{"compound": "Cu", "space_group": "Fm-3m", "system": "cleavage through a sheet of interstitial H in the (111) plane, Γ_H = 36.17 nm⁻² (2 per primitive 2D cell), cell charge q = 0, cleaved between atomic planes spaced by 2.06 Å", "method": "PBEsol on rescaled r2SCAN geometries", "remark": "not checked against measurements; the guests by themselves already part the crystal", "relaxed work of separation (both faces together) [J/m²]": 0.068}